Computed values

HfZr2Cu (space group P4/mmm) (+1.6% biaxial strain in the (001) plane) was studied in PET-OMat-S (machine-learned potential), where its softest optical mode frequency at q = 0 (negative if unstable) equals 95.73 cm-1.